DFT results

[PET-OMat, by classical dynamics] ScAl (I-4), element: Sc, temperature: 1200, vacancies: 2 (remark: an upper limit): log10 of Sc's tracer diffusion coefficient (or its upper limit) at 1200 K with 2% of its sites empty, in dynamics under a universal potential = -8.21 cm²/s